| compound | case | method | nearest-neighbour Re–Se distance, charge state +3 [angstrom] | off-center distance of the Re dopant, charge state +3 [angstrom] | nearest-neighbour Re–Se distance, charge state +2 [angstrom] | off-center distance of the Re dopant, charge state +2 [angstrom] | nearest-neighbour Re–Se distance, charge state +1 [angstrom] | off-center distance of the Re dopant, charge state +1 [angstrom] |
|---|---|---|---|---|---|---|---|---|
| cubic ZnSe | point defect Re_Zn | DD-RSH-CAM | 2.34 | 0.05 | 2.38 | 0.05 | 2.41 | 0.04 |